First-principles data

Crystal & Symmetry & Theory & Bulk modulus [GPa] \\
\hline
BaSrCaB2O6 & Cm & SevenNet-0 (machine-learned potential) & 77 \\